{"formula": "amorphous InGaZnO4 of low density (5.24 g/cm³)", "case": "metal with a share of the trapped electrons at an O vacancy holding one H (charge -1; with two electrons trapped on metals)", "xc": "r²SCAN", "remark": "such values missed their lab check; a learned potential made the glass; some sites may ionize in a larger cell; most sites are probably less stable than at charge +1", "⁶⁷Zn QCC magnitude (C_Q), avg. of 11 sites where the metal is Zn [MHz]": 21.1, "unsigned ⁶⁷Zn QCC (C_Q), min. over 11 Zn sites [MHz]": 9.0, "upper end of the range of ⁶⁷Zn C_Q magnitudes across 11 sites occupied by zinc [MHz]": 46.0, "1σ variation over 11 Zn sites in the unsigned ⁶⁷Zn NMR quadrupolar coupling C_Q [MHz]": 10.9, "size of the quadrupole coupling C_Q of ⁶⁷Zn, mean over the 3 sites where it's bonded to 2 O and 1 H [MHz]": 26.4, "average absolute quadrupolar coupling constant C_Q of Zn-67, 7 sites bonded to 3 O [MHz]": 15.2}
{"formula": "amorphous Ga-Zn oxide (Ga:Zn = 2:1)", "case": "metal with a share of the trapped electrons at interstitial H (charge -1; with two electrons trapped on metals)", "xc": "r²SCAN", "remark": "such values missed their lab check; a learned potential made the glass; some sites may ionize in a larger cell; some sites aren't minima in HSE06; most sites include a lasting rearrangement of the glass", "⁶⁷Zn QCC magnitude (C_Q), avg. of 21 sites where the metal is Zn [MHz]": 23.5, "unsigned ⁶⁷Zn QCC (C_Q), min. over 21 Zn sites [MHz]": 11.6, "upper end of the range of ⁶⁷Zn C_Q magnitudes across 21 sites occupied by zinc [MHz]": 44.1, "1σ variation over 21 Zn sites in the unsigned ⁶⁷Zn NMR quadrupolar coupling C_Q [MHz]": 10.2, "average absolute quadrupolar coupling constant C_Q of Zn-67, 3 sites bonded to 2 O [MHz]": 38.2, "average absolute quadrupolar coupling constant C_Q of Zn-67, 18 sites bonded to 3 O [MHz]": 21.1}
{"formula": "In-Ga-Zn oxide (amorphous, 1:1:4 metal atomic ratio)", "case": "nearest metal to an H on metal at interstitial H (charge -1)", "xc": "LAK on r²SCAN geometries", "remark": "such values missed their lab check; a learned potential made the glass; some sites include a lasting rearrangement of the glass; most sites probably have a lower form", "⁶⁷Zn QCC magnitude (C_Q), avg. of 17 sites where the metal is Zn [MHz]": 20.0, "unsigned ⁶⁷Zn QCC (C_Q), min. over 17 Zn sites [MHz]": 5.9, "upper end of the range of ⁶⁷Zn C_Q magnitudes across 17 sites occupied by zinc [MHz]": 36.7, "1σ variation over 17 Zn sites in the unsigned ⁶⁷Zn NMR quadrupolar coupling C_Q [MHz]": 8.2, "size of the quadrupole coupling C_Q of ⁶⁷Zn, mean over the 14 sites where it's bonded to 3 O and 1 H [MHz]": 20.2, "size of the quadrupole coupling C_Q of ⁶⁷Zn, mean over the 3 sites where it's bonded to 4 O and 1 H [MHz]": 19.0}
{"formula": "In-Ga-Zn oxide (amorphous, 2:1:3 metal atomic ratio)", "case": "nearest metal to an H on metal at an O vacancy holding two H (charge 0)", "xc": "HSE06 on r²SCAN geometries", "remark": "such values missed their lab check; a learned potential made the glass", "⁶⁷Zn QCC magnitude (C_Q), avg. of 6 sites where the metal is Zn [MHz]": 29.1, "unsigned ⁶⁷Zn QCC (C_Q), min. over 6 Zn sites [MHz]": 11.1, "upper end of the range of ⁶⁷Zn C_Q magnitudes across 6 sites occupied by zinc [MHz]": 58.5, "1σ variation over 6 Zn sites in the unsigned ⁶⁷Zn NMR quadrupolar coupling C_Q [MHz]": 15.8}